DFT results

With DFT (PBEsol), we obtain for the band of the umbrella of CH3 bonded to Hf (one mode per cell) at the reacting site after the step O-H* + Hf(MeCp)2Me(OMe) → O-Hf(MeCp)2Me* + MeOH on α-cristobalite SiO₂(101) surface with 4.9 single silanol groups per nm² (1.6 nm² cell) (remark: such values missed their lab check in r2SCAN+rVV10; the product may have lower forms) a vibrational frequency in the harmonic approximation of 1082 1/cm. With DFT (PBEsol), we obtain for the band of the bend of OH bonded to two Hf (the higher in wavenumber of 2 such; one mode per cell) at the reacting site before the step O-MoF5* + H2O → O-MoF4(OH)* + HF (earlier: MoF6 binds at O-H and loses F as HF) on OH-covered monoclinic HfO₂(1̄11) (2.3 terminal OH nm⁻², 2.3 bridging OH nm⁻²) (1.3 nm² cell) (remark: such values missed their lab check in r2SCAN+rVV10; other bonds also changed, which the equation doesn't show) a vibrational frequency in the harmonic approximation of 754 1/cm. Calculations on a regular Al-O bond near the interface of amorphous Al2O3 on amorphous Si3N4 (1.1 Å into the amorphous Al2O3 from interface 1, total charge 0, reaction: Al-O + H2 → Al-H + H-O) with RPBE (remark: one path at one site in one model; not checked against measurements) yield an E_a (forward) of 1.52 eV, an activation energy of the reverse reaction of 0.37 eV and a reaction energy of 1.15 eV. With DD-PBE0 on r²SCAN geometries, we obtain for an extra Ni atom in hydrogenated amorphous silicon carbide (SiC:H) with 42% H (Fermi level at mid-gap) (remark: not checked against measurements; the glass is a bond-switching model) a preferred charge state of 0.00 e.